DFT results

Calculations on Cs<sub>3</sub>O<sub>4</sub>Sb (P2<sub>1</sub>/m) with r²SCAN yield an average volume per atom of 25 Å^3/atom.

Calculations on the Ru(0001) slab with 3 extra N, 3 extra H and 1 missing Ru (model 618635) with our DFT code (PBEsol) yield an energy change from the start of -0.26 eV.

Calculations on the (11-20) surface of NiAs-type NbS (P63/mmc) with GGA-PBE yield an electron work function of 3.9 eV.

With GGA-PBE, we obtain for As<sub>2</sub>Ru<sub>2</sub>Sr (I4/mmm) a mass per unit volume of 7.27 g/cm^3, a cohesion energy of 4.87 eV/atom and a N(E<sub>F</sub>) of 0.35 per eV per atom.

With VASP (HSE06 on PBE+U geometries), we obtain for Al<sub>10</sub>Ga<sub>26</sub>N<sub>36</sub>:C a trap energy measured from the top of the valence band of 1.162 eV, a capture barrier for holes of 0.276 eV, a log₁₀ of the hole capture coefficient C<sub>p</sub> of -7.57 cm³/s and a peak temperature in the DLTS spectrum of 535 K.

Calculations on a H<sub>i</sub> center in ordered IrGa<sub>0.25</sub>Al<sub>0.75</sub> (I4/mmm) with r²SCAN yield an E<sub>bind</sub> (single H interstitial) of -1.16 eV, a relaxation volume of one H interstitial of 4.6 Å³ and a H-induced change in net cell magnetic moment (one atom added) of 0.00 μ_B.

With r2SCAN+rVV10, against HSE06's band edges, we obtain for a H<sub>i</sub> center in BaMg<sub>2</sub>Sb<sub>2</sub> (Pnma) a defect donor level below the conduction band edge of 0.84 eV, an acceptor level of interstitial hydrogen above the valence-band maximum of 0.45 eV and a depth of the defect's deepest level from the nearer band edge of 0.45 eV.

With r2SCAN+rVV10, we obtain for the AsBe<sub>2</sub>GaTe<sub>2</sub>(010) surface (Imm2) a surface energy of 0.5 J/m^2.

Calculations on Li-doped ZnSe (10^18 cm⁻³) grown at 1000 °C with an anion share of 0.4 with VASP (PBEsol) yield a base-10 logarithm of the hole concentration per cm³ of 17.71, a log10 of the solubility limit in cm⁻³ of 20.82 and a chemical-potential supersaturation of -0.700 eV.

Calculations on Si: the Si(001) surface with 3 O and 2 Si added, structure 49f7c4 with our DFT code (PBEsol) yield an energy change from the start of -2.57 eV.

With VASP (PBE), we obtain for the Ge(111) surface with 2/3 ML of P and 1/3 ML of Cl at a strain of +0.5% a surface grafting energy of 0.313 eV per site, an ionization energy of 5.59 eV and an EA of 5.53 eV.

With r2SCAN+rVV10, we obtain for BaBr<sub>3</sub>Cs (Pnma) a total magnetic moment per atom of 0.0 μB/atom.

With r²SCAN, we obtain for HfPoS (Pnma) a mass per unit volume of 7.88 g/cm^3, a formation energy with respect to competing phases of -3 meV per atom, a cohesion energy of 5.07 eV/atom and a N(E<sub>F</sub>) of 0.13 per eV per atom.

With r²SCAN, we obtain for the (212) surface of NaPt3P (P4/nmm) a surface energy of 1.3 J/m^2.

Calculations on a H<sub>i</sub> center in B<sub>4</sub>Os<sub>3</sub>Re (P-6m2) with r²SCAN yield an E<sub>bind</sub> (single H interstitial) of -1.26 eV, a relaxation volume of one H interstitial of 2.7 Å³ and a H-induced change in net cell magnetic moment (one atom added) of 0.00 μ_B.

Calculations on Zr5Ni2 (Cmmm) (no spin) with r²SCAN yield an average volume per atom of 20 Å^3/atom.